Computed values

## cubic Zr3WN6 (Ia-3, #206)
r2SCAN, harmonic results
min. optical phonon freq. at Γ (DFT-r2SCAN, neg. if imag.): -122 cm^-1
highest zone-centre mode frequency from r²SCAN, neglecting LO–TO splitting: 799 cm^-1
lowest cell-doubling phonon frequency (r2SCAN, negative if imaginary): -82 cm^-1
frequency of the leading phonon instability in r²SCAN (negative, 0 if no mode is unstable): -122 cm^-1
highest frequency in the r²SCAN phonon dispersion: 805 cm^-1